First-principles data

## SiGeO4 (Cmmm), -2.25% (001) biaxial strain, out-of-plane dimension fixed
DFT-PBEsol results
lowest q = 0 optical phonon frequency ν_opt (minus sign if imaginary): 163.4 1/cm
direction-averaged optical dielectric constant: 3.781
n_avg (long-wavelength limit, mean over directions): 1.945

## GaIn3Sb4 (P-43m)
revPBE+D3 results
remark: doubtful
lowest q = 0 optical phonon frequency ν_opt (minus sign if imaginary): 38.88 1/cm

## cubic MoBaO3, at 6 gigapascals
DFT-PBEsol results
lowest q = 0 optical phonon frequency ν_opt (minus sign if imaginary): 147.9 1/cm

## Ta3SbO10 (Pmm2)
PET-MAD-S 1.6 (machine-learned potential) results
lowest q = 0 optical phonon frequency ν_opt (minus sign if imaginary): -43.54 1/cm